With DFT (r2SCAN), we obtain for hexagonal YMg3Ag2 (P63/mmc) a resistivity times mean free path along worst axis of 14.4 ×10⁻¹⁶ Ω m².

Calculations on triclinic C30H26N12S2 (P-1) with r2SCAN+rVV10 yield a mean Bader charge (C) of 0.32 e, a mean Bader charge (H) of 0.14 e, a mean Bader charge (N) of -1.08 e and a mean Bader charge (S) of -0.10 e.

Calculations on orthorhombic LuPu2O6 (Immm) with r2SCAN+U yield a sizes of spin moments (with spin-orbit coupling, Pu) of 3.16 μB and a net spin moment (with spin-orbit coupling) of 6.73 μB per formula unit.

Calculations on monoclinic Na3Sb3O6(AsO4)2 (P21/c) with hybrid DFT (HSE06) yield a computed band gap of 3.62 eV.

Calculations on monoclinic Na2PbRhF8 (P2/m) with DFT (r2SCAN) yield a nearest neighbours (Rh–F) of 1.89 Å, a nearest neighbours (Pb–F) of 2.23 Å and a nearest neighbours (Na–F) of 2.30 Å.

With DFT (r2SCAN), we obtain for orthorhombic CaYNi2Ge4 (Amm2) an absorption of a small sphere in water (400 to 700 nm) of 16 μm²/μm³ and an absorption of a small sphere in water (700 to 1350 nm) of 8.7 μm²/μm³.

Calculations on monoclinic BaCuRuO5 (C2/c) with r2SCAN+U yield a quadrupole coupling size (Cu) of 80.4 MHz, a highest NQR line (Cu) of 40.2 MHz, a field gradient Vzz (Ru) of 7.92 ×10²¹ V/m², a field gradient's asymmetry (Ru) of 0.39, a quadrupole coupling size (Ru) of 88.1 MHz and a highest NQR line (Ru) of 25.7 MHz.

With DFT (r2SCAN), we obtain for orthorhombic AgGa4 (Imma) a density of 7.27 g/cm³.